non-crystalline InGaZnO4 formed by cooling at 270 kelvin per picosecond, O atom (bonded to 1 Ga and 2 Zn; 3.47 Å from the defect) at interstitial H (charge +1; as a hydroxyl; nearest metals Ga at 2.3 Å, Zn at 2.5 Å, Zn at 2.6 Å, Ga at 2.6 Å and Zn at 2.8 Å) / LAK on r²SCAN geometries (remark: such values missed their lab check; a learned potential made the glass; includes a lasting rearrangement of the glass) / ¹⁷O quadrupolar coupling constant C_Q 4.07 MHz